{"compound": "BeAl2O4 (beryllium aluminate)", "space_group": "No. 227", "method": "r2SCAN meta-GGA", "ε_∞ (r2SCAN)": 2.99}